crystal  symmetry  method  remark  formation energy per atom [eV atom⁻¹]
ordered Si0.25Ge0.75  #115  SCAN  doubtful: it includes the strain energy of another functional's geometry  0.0
Ag2CdSiTe4  #82  r2SCAN  -  -0.2
Fe5Co2Pt  #160  PBEsol  -  0.0
PtAl3  #194  LDA  doubtful: it includes the strain energy of another functional's geometry  -0.5
PdNi2AuIn2  Cmmm  PBEsol  -  -0.1
Mn2Hg5Ga  #55  PET-OMat-S (machine-learned potential)  not the ground state  0.2
C6Br4F8N2O6  #2  LDA  doubtful: it includes the strain energy of another functional's geometry  -0.9
SrSnF6  #166  LDA  doubtful: it includes the strain energy of another functional's geometry  -3.3
Zr3Bi2Sb  Cmcm  r2SCAN  -  -0.6
ordered RhIn0.2Al0.8  #123  LDA  -  -1.0
ordered LaAgAl0.5In0.5Ga2  #25  MACE-MPA-0 (machine-learned potential)  -  -0.5
Cs2Hg2Te3  #12  r2SCAN  -  -0.7
Na2TlPTe4  #121  LDA  doubtful: it relaxed to a cell whose proportions differ from the given one's by over 8%  -0.3
ZrTaPt8  #65  RPA@r2SCAN  -  -0.4
TiSn3S8  #156  LDA  doubtful: it includes the strain energy of another functional's geometry  -0.7
InAg2SnBi  #12  MACE-MPA-0 (machine-learned potential)  -  0.0